Simulation summary

Within r2SCAN+rVV10, Te2Se [P63mc] is found to have a monolayer strain on release from the crystal of -0.3 %, an interlayer d-spacing of the bulk of 6.37 Å and a shortest interatomic distance between layers of 3.72 Å.

CuAlP2Se6 [R3] was studied in r2SCAN+rVV10, where its monolayer strain on release from the crystal equals 0.0 %, its interlayer d-spacing of the bulk equals 6.69 Å and its shortest interatomic distance between layers equals 3.83 Å.

Within r2SCAN+rVV10, TiTaSe4 [P2/m] is found to have a monolayer strain on release from the crystal of 0.0 %, an interlayer d-spacing of the bulk of 6.19 Å and a shortest interatomic distance between layers of 3.65 Å.

Within r2SCAN+rVV10, Ba2MgPt [R3m] is found to have a monolayer strain on release from the crystal of 0.0 %, an interlayer d-spacing of the bulk of 8.44 Å and a shortest interatomic distance between layers of 4.86 Å.

Sc3Te4 [R3m] was studied in r2SCAN+rVV10, where its monolayer strain on release from the crystal equals 0.0 %, its interlayer d-spacing of the bulk equals 13.67 Å and its shortest interatomic distance between layers equals 4.13 Å.

Within r2SCAN+rVV10, TiNbSe [P4/nmm] is found to have a monolayer strain on release from the crystal of -0.2 %, an interlayer d-spacing of the bulk of 9.87 Å and a shortest interatomic distance between layers of 3.72 Å.

TaBTe [R-3m] was studied in r2SCAN+rVV10, where its monolayer strain on release from the crystal equals 0.0 %, its interlayer d-spacing of the bulk equals 10.60 Å and its shortest interatomic distance between layers equals 4.03 Å.

Within r2SCAN+rVV10, SbTeCl [P3m1] is found to have a monolayer strain on release from the crystal of 0.0 %, an interlayer d-spacing of the bulk of 6.27 Å and a shortest interatomic distance between layers of 3.74 Å.

Nb3Te2 [I4/mmm] was studied in r2SCAN+rVV10, where its monolayer strain on release from the crystal equals 0.0 %, its interlayer d-spacing of the bulk equals 9.19 Å and its shortest interatomic distance between layers equals 4.07 Å.

Within r2SCAN+rVV10, ZnGeSe2 [P3m1] is found to have a monolayer strain on release from the crystal of -1.8 %, an interlayer d-spacing of the bulk of 6.82 Å and a shortest interatomic distance between layers of 3.16 Å.

Within r2SCAN+rVV10, barium tetrachloroaluminate (BaAl2Cl8) [P2/c] is found to have a monolayer strain on release from the crystal of 0.0 %, an interlayer d-spacing of the bulk of 7.35 Å and a shortest interatomic distance between layers of 3.57 Å.

Within r2SCAN+rVV10, Ti2TaSe6 [P-31m] is found to have a monolayer strain on release from the crystal of 0.0 %, an interlayer d-spacing of the bulk of 6.16 Å and a shortest interatomic distance between layers of 3.65 Å.

zirconium monotelluride (ZrTe) [P4/nmm] was studied in r2SCAN+rVV10, where its monolayer strain on release from the crystal equals -0.4 %, its interlayer d-spacing of the bulk equals 7.05 Å and its shortest interatomic distance between layers equals 3.87 Å.

Within r2SCAN+rVV10, TiNbS4 [C2/m] is found to have a monolayer strain on release from the crystal of 0.0 %, an interlayer d-spacing of the bulk of 5.84 Å and a shortest interatomic distance between layers of 3.45 Å.

Ni5SiTe2 [I4/mmm] was studied in r2SCAN+rVV10, where its monolayer strain on release from the crystal equals -0.3 %, its interlayer d-spacing of the bulk equals 9.60 Å and its shortest interatomic distance between layers equals 3.88 Å.

SrCaNiSi [R3m] was studied in r2SCAN+rVV10, where its monolayer strain on release from the crystal equals 2.0 %, its interlayer d-spacing of the bulk equals 7.87 Å and its shortest interatomic distance between layers equals 4.50 Å.

SrCaNiZn [R3m] was studied in r2SCAN+rVV10, where its monolayer strain on release from the crystal equals 0.9 %, its interlayer d-spacing of the bulk equals 7.53 Å and its shortest interatomic distance between layers equals 4.33 Å.

Within r2SCAN+rVV10, CaRuB [P4/nmm] is found to have a monolayer strain on release from the crystal of 1.0 %, an interlayer d-spacing of the bulk of 7.96 Å and a shortest interatomic distance between layers of 4.41 Å.

Hf2AsSe2 [R-3m] was studied in r2SCAN+rVV10, where its monolayer strain on release from the crystal equals 0.0 %, its interlayer d-spacing of the bulk equals 9.32 Å and its shortest interatomic distance between layers equals 3.74 Å.

lithium chlorite (LiClO2) [P4_2/ncm] was studied in r2SCAN+rVV10, where its monolayer strain on release from the crystal equals -2.7 %, its interlayer d-spacing of the bulk equals 4.87 Å and its shortest interatomic distance between layers equals 2.96 Å.

TlSrTeBr [R3m] was studied in r2SCAN+rVV10, where its monolayer strain on release from the crystal equals -1.1 %, its interlayer d-spacing of the bulk equals 7.97 Å and its shortest interatomic distance between layers equals 3.72 Å.

Within r2SCAN+rVV10, GaSnTe [R-3m] is found to have a monolayer strain on release from the crystal of -0.2 %, an interlayer d-spacing of the bulk of 12.06 Å and a shortest interatomic distance between layers of 4.23 Å.

Within r2SCAN+rVV10, RuSe [P4/nmm] is found to have a monolayer strain on release from the crystal of -0.3 %, an interlayer d-spacing of the bulk of 5.25 Å and a shortest interatomic distance between layers of 3.75 Å.

Within r2SCAN+rVV10, Ba2CuAu [R3m] is found to have a monolayer strain on release from the crystal of -0.3 %, an interlayer d-spacing of the bulk of 8.20 Å and a shortest interatomic distance between layers of 4.87 Å.

Within r2SCAN+rVV10, Ca2CuZn [R3m] is found to have a monolayer strain on release from the crystal of 0.6 %, an interlayer d-spacing of the bulk of 7.12 Å and a shortest interatomic distance between layers of 4.12 Å.

Within r2SCAN+rVV10, BaSrRhGa [R3m] is found to have a monolayer strain on release from the crystal of 1.3 %, an interlayer d-spacing of the bulk of 8.47 Å and a shortest interatomic distance between layers of 4.86 Å.

GeAtBr [P3m1] was studied in r2SCAN+rVV10, where its monolayer strain on release from the crystal equals 0.0 %, its interlayer d-spacing of the bulk equals 6.61 Å and its shortest interatomic distance between layers equals 4.01 Å.

Within r2SCAN+rVV10, SnSbSe3 [R3m] is found to have a monolayer strain on release from the crystal of -0.6 %, an interlayer d-spacing of the bulk of 9.58 Å and a shortest interatomic distance between layers of 3.58 Å.

SrAsSe2F [P4/nmm] was studied in r2SCAN+rVV10, where its monolayer strain on release from the crystal equals -0.2 %, its interlayer d-spacing of the bulk equals 14.12 Å and its shortest interatomic distance between layers equals 3.32 Å.

Within r2SCAN+rVV10, InGaSeS [P-3m1] is found to have a monolayer strain on release from the crystal of -0.2 %, an interlayer d-spacing of the bulk of 8.13 Å and a shortest interatomic distance between layers of 3.77 Å.

Ge4P3 [R-3m] was studied in r2SCAN+rVV10, where its monolayer strain on release from the crystal equals -1.3 %, its interlayer d-spacing of the bulk equals 10.81 Å and its shortest interatomic distance between layers equals 2.95 Å.

Within r2SCAN+rVV10, BaCaNiZn [R3m] is found to have a monolayer strain on release from the crystal of 0.0 %, an interlayer d-spacing of the bulk of 7.79 Å and a shortest interatomic distance between layers of 4.50 Å.